compound, space group, theory, result
Sr3S2Te, P-3m1, PBEsol+D3(BJ), elastic constant C13 36.76 GPa; elastic constant C33 79.10 GPa; elastic constant C44 44.64 GPa; Poisson's ratio (Hill average) 0.241; longitudinal speed of sound in a polycrystal 4.593 km/s; transverse speed of sound in a polycrystal 2.684 km/s
intermetallic Au3Zn, P-6m2, DFT (PBEsol), elastic constant C13 134.1 GPa; elastic constant C33 236.7 GPa; elastic constant C44 36.39 GPa; Drude plasma energy (mean over directions) 7.636 eV; Drude plasma energy (in the basal plane) 7.672 eV; Drude plasma energy (along c) 7.564 eV
beryllium cadmium zinc sulfide (BeCdZn2S4), R3m, DFT (PBEsol), elastic constant C13 48.50 GPa; elastic constant C33 156.0 GPa; elastic constant C44 25.84 GPa; Poisson's ratio (Hill average) 0.321; longitudinal speed of sound in a polycrystal 5.307 km/s; transverse speed of sound in a polycrystal 2.723 km/s
HfV2S2Se4, P3m1, rVV10, elastic constant C13 19.34 GPa; elastic constant C33 43.27 GPa; elastic constant C44 13.74 GPa; largest spin moment on one atom 1.179 μB; Poisson's ratio (Hill average) 0.270